Simulation summary

According to r2SCAN+rVV10, Cu2Te3I2 in #166 has an E_form of -0.08 eV/atom.
According to r2SCAN+U, Mn2Cr5SbO12 in P-3m1 has an E_form of -2.20 eV/atom.
Experimentally, CaSO4 (Cmcm) has a formation enthalpy of -1434.5 kJ/mol (298 K, anhydrous). At the HSEsol level, insoluble anhydrite (anhydrous calcium sulfate) shows an E_form of -2.39 eV/atom.
At the DFT (r2SCAN) level, Ca2Ag17 in #166 shows an E_form of -0.09 eV/atom.
At the DFT (r2SCAN) level, Co2ZrIn in #225 shows an E_form of -0.30 eV/atom.
At the DFT (r2SCAN) level, Zn2P in #164 shows an E_form of -0.10 eV/atom.
At the r2SCAN+U level, nickel(II) dichromate (NiCr2O7) in #4 shows an E_form of -1.53 eV/atom.
According to DFT (r2SCAN), KCa2Y2Os6Si6 in #139 has an E_form of -0.62 eV/atom.